{"compound": "CSe2", "space_group": "Cmce", "method": "evGW0@PBEsol", "computed band gap [eV]": 4.73}
{"compound": "TaZrSe4", "space_group": "P-3m1", "method": "HSE06+D3(BJ)", "computed band gap [eV]": 0.00}
{"compound": "AsS", "space_group": "C2/c", "system": "at 4.5 GPa", "method": "optB88-vdW", "computed band gap [eV]": 0.88, "observed": "AsS (realgar, P21/c) at ambient pressure: optical gap = 2.4 eV (photoconductivity)"}
{"compound": "C8H20Cu2I2N4S4", "space_group": "P-1", "method": "vdW-DF-cx", "computed band gap [eV]": 2.03}
{"compound": "SrRuFeO6", "space_group": "P-31c", "method": "HLE16", "computed band gap [eV]": 0.49}
{"compound": "W4SeTe7", "space_group": "Pm", "method": "rev-vdW-DF2", "computed band gap [eV]": 0.78}
{"compound": "C16H11IO", "space_group": "P1", "method": "EV93", "computed band gap [eV]": 2.15}
{"compound": "Al4SiO4", "space_group": "Cmc2_1", "method": "r²SCAN", "computed band gap [eV]": 3.30}
{"compound": "Ti4C5", "space_group": "I4/m", "method": "r²SCAN", "computed band gap [eV]": 0.00}
{"compound": "Ag2HgSnSe4", "space_group": "Pmn21", "system": "+2% uniaxial strain along [001], other dimensions held", "method": "HSE06", "computed band gap [eV]": 0.44}
{"compound": "Sn3HfS7Te", "space_group": "P3m1", "method": "r2SCAN+rVV10", "computed band gap [eV]": 0.00}
{"compound": "C6Br4O6Ru2", "space_group": "C2/m", "system": "at 4 GPa", "method": "PBE0", "computed band gap [eV]": 4.15}
{"compound": "In2CuAg2Ni", "space_group": "P3m1", "method": "HSE06", "computed band gap [eV]": 0.00}
{"compound": "ZnMgSSe", "space_group": "Pm", "system": "under biaxial strain of +0.8% in the (001) plane", "method": "HSE06", "computed band gap [eV]": 3.13}
{"compound": "TiAl3-type Pd3Ta", "system": "+1% biaxial strain in (110), no Poisson relaxation", "method": "r²SCAN", "computed band gap [eV]": 0.00}
{"compound": "CdCu2SiS3Se", "space_group": "Cm", "method": "GW (G₀W₀@r2SCAN)", "computed band gap [eV]": 1.60}
{"compound": "Al4B3P3As4", "space_group": "R3m", "method": "r²SCAN", "computed band gap [eV]": 0.79}
{"compound": "CdAsI", "space_group": "P2_1/m", "system": "+3% biaxial strain in (001), no Poisson relaxation", "method": "HSE06+D3(BJ)", "computed band gap [eV]": 0.00}
{"compound": "SeO2", "space_group": "Fm-3m", "method": "DD-r2SCANH", "computed band gap [eV]": 1.05}
{"compound": "GaY3Se4S2", "space_group": "P1", "system": "+3.6% biaxial strain in (001), no Poisson relaxation", "method": "PBEsol", "computed band gap [eV]": 1.46}
{"compound": "C4H3BrN2", "space_group": "P2_1/c", "system": "at 3 GPa", "method": "HSE06+D3(BJ)", "computed band gap [eV]": 4.29}
{"compound": "C2H12Ga2N2", "space_group": "P21/c", "system": "at 1.5 GPa", "method": "HSE12s", "computed band gap [eV]": 6.00}
{"compound": "HfZrSi4C6", "space_group": "Cm", "system": "+1% biaxial strain in the (001) plane", "method": "HSE06", "computed band gap [eV]": 1.20}
{"compound": "Al2Ti2O7", "space_group": "C2/c", "system": "at 12 GPa", "method": "HSE06", "computed band gap [eV]": 4.61}